Calculated properties

According to PBEsol0, Al6Ba4O12Te [I-43m] has a calculated band gap of 4.3 eV.
According to GGA-PBEsol, BiLaO6Zn2 [R-3] (+3.6% shear strain between [11-20] and [1-100]) has a calculated band gap of 1.6 eV.